DFT results

Crystal & Symmetry & System & Theory & Remark & Result \\
\hline
Heusler LiAg$_{2}$In & - & averaged over orientations, single crystal with fully diffuse surfaces & RPBE + a Boltzmann size-effect model & not checked against measurements; its bulk resistivity comes from a calculation that missed its lab check & thin-film resistivity at 295 K and 5 nm thickness 18.3 micro-ohm cm; thin-film resistivity at 295 K and 10 nm thickness 13.7 micro-ohm cm; thin-film resistivity at 295 K and 20 nm thickness 11.3 micro-ohm cm; thin-film resistivity at 295 K and 50 nm thickness 9.80 micro-ohm cm \\
Al$_{5}$Mo & R$\bar{3}$c, no. 167 & averaged over orientations, single crystal with fully diffuse surfaces & PBEsol + a Boltzmann size-effect model & not checked against measurements; its bulk resistivity comes from a calculation that missed its lab check & thin-film resistivity at 295 K and 5 nm thickness 41.1 micro-ohm cm; thin-film resistivity at 295 K and 10 nm thickness 30.9 micro-ohm cm; thin-film resistivity at 295 K and 20 nm thickness 25.4 micro-ohm cm; thin-film resistivity at 295 K and 50 nm thickness 22.1 micro-ohm cm \\
hcp rhenium & P6$_{3}$/mmc, no. 194 & (10-11) top surface, current along [-12-10], single crystal with fully diffuse surfaces & PBEsol + a Boltzmann size-effect model & the lattice has imaginary phonons at 295 K in one or more functionals & thin-film resistivity at 295 K and 5 nm thickness 21.2 micro-ohm cm; thin-film resistivity at 295 K and 10 nm thickness 17.6 micro-ohm cm; thin-film resistivity at 295 K and 20 nm thickness 15.7 micro-ohm cm \\
Li$_{2}$AuIn & F$\bar{4}$3m, no. 216 & averaged over orientations, single crystal with fully diffuse surfaces & r²SCAN+SOC + a Boltzmann size-effect model & not checked against measurements; its bulk resistivity comes from a calculation that missed its lab check & thin-film resistivity at 295 K and 5 nm thickness 18.7 micro-ohm cm; thin-film resistivity at 295 K and 10 nm thickness 14.1 micro-ohm cm; thin-film resistivity at 295 K and 20 nm thickness 11.7 micro-ohm cm; thin-film resistivity at 295 K and 50 nm thickness 10.2 micro-ohm cm \\
Cu$_{2}$HfIn & Fm$\bar{3}$m, no. 225 & (001) top surface, current along [110], single crystal with fully diffuse surfaces & r²SCAN + a Boltzmann size-effect model & not checked against measurements; its bulk resistivity comes from a calculation that missed its lab check & thin-film resistivity at 295 K and 5 nm thickness 21.6 micro-ohm cm; thin-film resistivity at 295 K and 10 nm thickness 17.5 micro-ohm cm; thin-film resistivity at 295 K and 20 nm thickness 15.1 micro-ohm cm \\
CuBe & Pm$\bar{3}$m, no. 221 & (001) top surface, current in that plane and perpendicular to [100], single crystal with fully diffuse surfaces & r²SCAN + a Boltzmann size-effect model & not checked against measurements; its bulk resistivity comes from a calculation that missed its lab check & thin-film resistivity at 295 K and 5 nm thickness 8.89 micro-ohm cm; thin-film resistivity at 295 K and 10 nm thickness 6.54 micro-ohm cm; thin-film resistivity at 295 K and 20 nm thickness 5.22 micro-ohm cm \\
RuSb & Pnma, no. 62 & (111) top surface, current along [1-10], single crystal with fully diffuse surfaces & r²SCAN + a Boltzmann size-effect model & not checked against measurements; its bulk resistivity comes from a calculation that missed its lab check & thin-film resistivity at 295 K and 5 nm thickness 95.9 micro-ohm cm; thin-film resistivity at 295 K and 10 nm thickness 86.5 micro-ohm cm; thin-film resistivity at 295 K and 20 nm thickness 82.2 micro-ohm cm \\
L12 NbRu$_{3}$ & - & (110) top surface, current along [001], single crystal with fully diffuse surfaces & r²SCAN + a Boltzmann size-effect model & not checked against measurements; its bulk resistivity comes from a calculation that missed its lab check & thin-film resistivity at 295 K and 5 nm thickness 18.0 micro-ohm cm; thin-film resistivity at 295 K and 10 nm thickness 15.4 micro-ohm cm; thin-film resistivity at 295 K and 20 nm thickness 14.1 micro-ohm cm \\
V$_{3}$B$_{2}$ & P4/mbm, no. 127 & (110) top surface, current along [001], single crystal with fully diffuse surfaces & r²SCAN + a Boltzmann size-effect model & not checked against measurements; its bulk resistivity comes from a calculation that missed its lab check & thin-film resistivity at 295 K and 5 nm thickness 16.2 micro-ohm cm; thin-film resistivity at 295 K and 10 nm thickness 11.8 micro-ohm cm; thin-film resistivity at 295 K and 20 nm thickness 9.37 micro-ohm cm \\
B19 MoRh & Pmma, no. 51 & (100) top surface, current in that plane and perpendicular to [010], single crystal with fully diffuse surfaces & PBEsol + a Boltzmann size-effect model & not checked against measurements; its bulk resistivity comes from a calculation that missed its lab check; the lattice has imaginary phonons at 295 K in one or more functionals & thin-film resistivity at 295 K and 5 nm thickness 17.3 micro-ohm cm; thin-film resistivity at 295 K and 10 nm thickness 14.2 micro-ohm cm; thin-film resistivity at 295 K and 20 nm thickness 12.6 micro-ohm cm \\
HfNi$_{2}$Si$_{2}$ & I4/mmm, no. 139 & (110) top surface, current along [1-10], single crystal with fully diffuse surfaces & r²SCAN + a Boltzmann size-effect model & not checked against measurements; its bulk resistivity comes from a calculation that missed its lab check & thin-film resistivity at 295 K and 5 nm thickness 23.6 micro-ohm cm; thin-film resistivity at 295 K and 10 nm thickness 19.6 micro-ohm cm; thin-film resistivity at 295 K and 20 nm thickness 17.4 micro-ohm cm \\
D022 titanium trialuminide & I4/mmm, no. 139 & (100) top surface, current in that plane and perpendicular to [010], single crystal with fully diffuse surfaces, D022 structure & r²SCAN + a Boltzmann size-effect model & not checked against measurements; its bulk resistivity comes from a calculation that missed its lab check & thin-film resistivity at 295 K and 5 nm thickness 23.6 micro-ohm cm; thin-film resistivity at 295 K and 10 nm thickness 17.3 micro-ohm cm; thin-film resistivity at 295 K and 20 nm thickness 13.7 micro-ohm cm \\
titanium silicon carbide MAX phase & - & (10-10) top surface, current in that plane and perpendicular to [-12-10], single crystal with fully diffuse surfaces & r²SCAN + a Boltzmann size-effect model & not checked against measurements; its bulk resistivity comes from a calculation that missed its lab check & thin-film resistivity at 295 K and 5 nm thickness 33.4 micro-ohm cm; thin-film resistivity at 295 K and 10 nm thickness 28.9 micro-ohm cm; thin-film resistivity at 295 K and 20 nm thickness 26.3 micro-ohm cm \\
tetragonal pentamolybdenum trisilicide & I4/mcm, no. 140 & (100) top surface, current along [001], single crystal with fully diffuse surfaces & r²SCAN + a Boltzmann size-effect model & not checked against measurements; its bulk resistivity comes from a calculation that missed its lab check & thin-film resistivity at 295 K and 5 nm thickness 65.3 micro-ohm cm; thin-film resistivity at 295 K and 10 nm thickness 56.4 micro-ohm cm; thin-film resistivity at 295 K and 20 nm thickness 52.0 micro-ohm cm \\
211 MAX phase Nb$_{2}$AlC & - & (10-10) top surface, current in that plane and perpendicular to [-12-10], single crystal with fully diffuse surfaces & r²SCAN + a Boltzmann size-effect model & not checked against measurements; its bulk resistivity comes from a calculation that missed its lab check & thin-film resistivity at 295 K and 5 nm thickness 104 micro-ohm cm; thin-film resistivity at 295 K and 10 nm thickness 82.4 micro-ohm cm; thin-film resistivity at 295 K and 20 nm thickness 70.6 micro-ohm cm \\
LiAg$_{2}$Al & Fm$\bar{3}$m, no. 225 & averaged over orientations, single crystal with fully diffuse surfaces & PBEsol + a Boltzmann size-effect model & not checked against measurements; its bulk resistivity comes from a calculation that missed its lab check & thin-film resistivity at 295 K and 5 nm thickness 12.3 micro-ohm cm; thin-film resistivity at 295 K and 10 nm thickness 8.67 micro-ohm cm; thin-film resistivity at 295 K and 20 nm thickness 6.65 micro-ohm cm; thin-film resistivity at 295 K and 50 nm thickness 5.37 micro-ohm cm \\
LuRu & Pm-3m & averaged over orientations, single crystal with fully diffuse surfaces & r²SCAN+SOC + a Boltzmann size-effect model & not checked against measurements; its bulk resistivity comes from a calculation that missed its lab check & thin-film resistivity at 295 K and 5 nm thickness 15.2 micro-ohm cm; thin-film resistivity at 295 K and 10 nm thickness 11.4 micro-ohm cm; thin-film resistivity at 295 K and 20 nm thickness 9.45 micro-ohm cm; thin-film resistivity at 295 K and 50 nm thickness 8.28 micro-ohm cm \\
rock-salt tin monophosphide & - & averaged over orientations, single crystal with fully diffuse surfaces & PBEsol + a Boltzmann size-effect model & not checked against measurements; its bulk resistivity comes from a calculation that missed its lab check & thin-film resistivity at 295 K and 5 nm thickness 16.1 micro-ohm cm; thin-film resistivity at 295 K and 10 nm thickness 11.5 micro-ohm cm; thin-film resistivity at 295 K and 20 nm thickness 9.11 micro-ohm cm; thin-film resistivity at 295 K and 50 nm thickness 7.69 micro-ohm cm \\
hexagonal Laves phase ScOs$_{2}$ & - & (10-11) top surface, current in that plane and perpendicular to [-12-10], single crystal with fully diffuse surfaces & r²SCAN + a Boltzmann size-effect model & not checked against measurements; its bulk resistivity comes from a calculation that missed its lab check; the mean free path is too short for Boltzmann transport to be reliable & thin-film resistivity at 295 K and 5 nm thickness 61.4 micro-ohm cm; thin-film resistivity at 295 K and 10 nm thickness 55.9 micro-ohm cm; thin-film resistivity at 295 K and 20 nm thickness 53.4 micro-ohm cm \\
CuAuSn & I4/mmm, no. 139 & (100) top surface, current in that plane and perpendicular to [010], single crystal with fully diffuse surfaces & r²SCAN + a Boltzmann size-effect model & not checked against measurements; its bulk resistivity comes from a calculation that missed its lab check & thin-film resistivity at 295 K and 5 nm thickness 25.9 micro-ohm cm; thin-film resistivity at 295 K and 10 nm thickness 21.2 micro-ohm cm; thin-film resistivity at 295 K and 20 nm thickness 18.5 micro-ohm cm \\
PdIn & Pm$\bar{3}$m, no. 221 & averaged over orientations, single crystal with fully diffuse surfaces & RPBE + a Boltzmann size-effect model & not checked against measurements; its bulk resistivity comes from a calculation that missed its lab check & thin-film resistivity at 295 K and 5 nm thickness 27.9 micro-ohm cm; thin-film resistivity at 295 K and 10 nm thickness 23.3 micro-ohm cm; thin-film resistivity at 295 K and 20 nm thickness 21.0 micro-ohm cm; thin-film resistivity at 295 K and 50 nm thickness 19.7 micro-ohm cm \\
hexagonal close-packed magnesium & - & averaged over orientations, single crystal with fully diffuse surfaces & RPBE + a Boltzmann size-effect model & - & thin-film resistivity at 295 K and 5 nm thickness 12.5 micro-ohm cm; thin-film resistivity at 295 K and 10 nm thickness 8.61 micro-ohm cm; thin-film resistivity at 295 K and 20 nm thickness 6.41 micro-ohm cm; thin-film resistivity at 295 K and 50 nm thickness 4.97 micro-ohm cm \\
Heusler Cu$_{2}$ZrAl & - & averaged over orientations, single crystal with fully diffuse surfaces & PBEsol + a Boltzmann size-effect model & not checked against measurements; its bulk resistivity comes from a calculation that missed its lab check & thin-film resistivity at 295 K and 5 nm thickness 29.2 micro-ohm cm; thin-film resistivity at 295 K and 10 nm thickness 23.2 micro-ohm cm; thin-film resistivity at 295 K and 20 nm thickness 20.1 micro-ohm cm; thin-film resistivity at 295 K and 50 nm thickness 18.4 micro-ohm cm \\
Li$_{5}$Ni$_{3}$N$_{3}$ & P$\bar{6}$2m, no. 189 & averaged over orientations, single crystal with fully diffuse surfaces & r²SCAN + a Boltzmann size-effect model & not checked against measurements; its bulk resistivity comes from a calculation that missed its lab check & thin-film resistivity at 295 K and 5 nm thickness 287 micro-ohm cm; thin-film resistivity at 295 K and 10 nm thickness 158 micro-ohm cm; thin-film resistivity at 295 K and 20 nm thickness 93.6 micro-ohm cm; thin-film resistivity at 295 K and 50 nm thickness 54.8 micro-ohm cm \\
Al$_{2}$Ti & Cmmm, no. 65 & (100) top surface, current along [001], single crystal with fully diffuse surfaces, with the a axis shorter than b & r²SCAN + a Boltzmann size-effect model & not checked against measurements; its bulk resistivity comes from a calculation that missed its lab check & thin-film resistivity at 295 K and 5 nm thickness 43.8 micro-ohm cm; thin-film resistivity at 295 K and 10 nm thickness 33.4 micro-ohm cm; thin-film resistivity at 295 K and 20 nm thickness 27.7 micro-ohm cm \\
ZrSi2-type hafnium disilicide & - & (001) top surface, current in that plane and perpendicular to [100], single crystal with fully diffuse surfaces & r²SCAN + a Boltzmann size-effect model & not checked against measurements; its bulk resistivity comes from a calculation that missed its lab check & thin-film resistivity at 295 K and 5 nm thickness 82.2 micro-ohm cm; thin-film resistivity at 295 K and 10 nm thickness 60.9 micro-ohm cm; thin-film resistivity at 295 K and 20 nm thickness 48.7 micro-ohm cm \\
B2 ScRu & - & averaged over orientations, single crystal with fully diffuse surfaces & PBEsol + a Boltzmann size-effect model & not checked against measurements; its bulk resistivity comes from a calculation that missed its lab check & thin-film resistivity at 295 K and 5 nm thickness 15.0 micro-ohm cm; thin-film resistivity at 295 K and 10 nm thickness 11.5 micro-ohm cm; thin-film resistivity at 295 K and 20 nm thickness 9.74 micro-ohm cm; thin-film resistivity at 295 K and 50 nm thickness 8.71 micro-ohm cm \\
hexagonal tungsten carbide & P$\bar{6}$m2, no. 187 & averaged over orientations, single crystal with fully diffuse surfaces & r²SCAN + a Boltzmann size-effect model & not checked against measurements; its bulk resistivity comes from a calculation that missed its lab check & thin-film resistivity at 295 K and 5 nm thickness 38.4 micro-ohm cm; thin-film resistivity at 295 K and 10 nm thickness 26.5 micro-ohm cm; thin-film resistivity at 295 K and 20 nm thickness 19.7 micro-ohm cm; thin-film resistivity at 295 K and 50 nm thickness 15.4 micro-ohm cm \\
LuSi (lutetium monosilicide) & Cmcm, no. 63 & (111) top surface, current along [1-10], single crystal with fully diffuse surfaces & r²SCAN + a Boltzmann size-effect model & not checked against measurements; its bulk resistivity comes from a calculation that missed its lab check & thin-film resistivity at 295 K and 5 nm thickness 77.4 micro-ohm cm; thin-film resistivity at 295 K and 10 nm thickness 55.7 micro-ohm cm; thin-film resistivity at 295 K and 20 nm thickness 44.5 micro-ohm cm \\
body-centered cubic vanadium & - & (001) top surface, current along [100], single crystal with fully diffuse surfaces & r²SCAN + a Boltzmann size-effect model & the mean free path is too short for Boltzmann transport to be reliable & thin-film resistivity at 295 K and 5 nm thickness 33.4 micro-ohm cm; thin-film resistivity at 295 K and 10 nm thickness 31.3 micro-ohm cm; thin-film resistivity at 295 K and 20 nm thickness 30.4 micro-ohm cm \\
Nb2B3 & Cmcm & (110) top surface, current in that plane and perpendicular to [001], single crystal with fully diffuse surfaces & r²SCAN + a Boltzmann size-effect model & not checked against measurements; its bulk resistivity comes from a calculation that missed its lab check & thin-film resistivity at 295 K and 5 nm thickness 31.8 micro-ohm cm; thin-film resistivity at 295 K and 10 nm thickness 24.2 micro-ohm cm; thin-film resistivity at 295 K and 20 nm thickness 20.2 micro-ohm cm \\
CaAg & Cmcm, no. 63 & averaged over orientations, single crystal with fully diffuse surfaces & PBEsol + a Boltzmann size-effect model & not checked against measurements; its bulk resistivity comes from a calculation that missed its lab check & thin-film resistivity at 295 K and 5 nm thickness 25.9 micro-ohm cm; thin-film resistivity at 295 K and 10 nm thickness 18.9 micro-ohm cm; thin-film resistivity at 295 K and 20 nm thickness 15.0 micro-ohm cm; thin-film resistivity at 295 K and 50 nm thickness 12.6 micro-ohm cm \\